Simulation summary

When BaSr (space group I41/amd) is calculated with HSE (remark: doubtful: it includes the strain energy of another functional's geometry), the E_f is 0.0 eV/atom.
We ran BEEF-vdW on Ti2IrRh (space group Cmcm) (remark: doubtful: it includes the strain energy of another functional's geometry) and found that its E_f is -0.8 eV/atom.
We ran HSE on Magnéli phase Ti8O15 and found that its E_f is -3.2 eV/atom. As measured, Ti8O15 (P-1) has a formation enthalpy of -7105 kJ/mol (298 K).
When a sheet of MnS6F2 (space group C2/m) (1 layer) is calculated with rVV10 (remark: not the ground state), the E_f is -0.6 eV/atom.
We ran PET-OMat-S (machine-learned potential) on Y2Ni2Ga (space group Immm) and found that its E_f is -0.6 eV/atom.
We ran MACE-MPA-0 (machine-learned potential) on SnSi (space group P63/mmc) and found that its E_f is 0.1 eV/atom.
When Ti2Cr2C3N (space group R-3m) is calculated with GGA-PBEsol, the E_f is -0.7 eV/atom.
When Zr3O (space group R-3c) is calculated with GGA-PBEsol, the E_f is -1.5 eV/atom.